First-principles data

C3N2H4I (C2/m, No. 12) by r2SCAN+D3(BJ) → mean electron mass 1.85 electron masses